* YNi2Al2 (1 0 0) (I4/mmm, no. 139), 6.0 Å film: HSE workfunction 3.85 eV
* RuIn3, (100) film, about 7 Å thick: GGA-PBEsol (remark: doubtful) workfunction 4.06 eV
* WSi (P4/nmm), (110) surface, 11.2 Å film: r²SCAN workfunction 4.52 eV
* VPt8, (110)-cut slab, about 12 Å thick, with Au for the outermost Pt: GGA-PBEsol workfunction 5.23 eV
* Ag4Cu3 (1 0 0) (I4mm, no. 107), 5.6 Å film: HISS (remark: doubtful: the cells may differ in a second way, such as a distortion that only some of them made, so their differences needn't come from the stated change) workfunction 4.35 eV
* Pd8AgZn2, (010)-cut slab, about 10 Å thick (on the ordered crystal's own axes): HSE workfunction 4.86 eV
* MnPdS2 (R-3m), (11-20) surface, 6.2 Å film: vdW-DF2 workfunction 4.97 eV
* NaFeP (1 0 1) (P4/nmm, no. 129), 9.8 Å film: GGA-PBEsol workfunction 4.08 eV